Computed values

N(CH3)3* on Mo(110) | rev-vdW-DF2 | shortest bond from adsorbate N to surface Mo 2.41 Å | C-N bond length within the adsorbate 1.48 Å